Simulation summary

Sc₂YAlO₆ (space group R3̄) | MS2 | conduction-band effective mass: 1.72 mₑ
bismuth selenide iodide (space group P2₁/m) | mBEEF | conduction-band effective mass: 0.28 mₑ
AgCd₂GaS₄ (space group I4̄2m) | mBJ | conduction-band effective mass: 0.25 mₑ
RbCNS (space group Pbcm) | DFT-LDA (remark: doubtful) | conduction-band effective mass: 1.17 mₑ
Tl₃SeO₄F (space group I4/mcm), +2.4% uniaxial strain along [001] | DFT (PBEsol) | conduction-band effective mass: 0.51 mₑ
Rb₂VSeCl₅ (space group I4mm) | DFT (PBEsol) (remark: doubtful) | conduction-band effective mass: 2.35 mₑ
tetragonal PbTiO3 (space group P4mm), +2.25% shear strain between [110] and [001] | HISS (remark: doubtful: the k-points may have missed a band edge, or a crossing of bands) | conduction-band effective mass: 1.02 mₑ
Pb₃Sn₂O₇ (space group R3̄c) | r2SCAN meta-GGA | conduction-band effective mass: 1.15 mₑ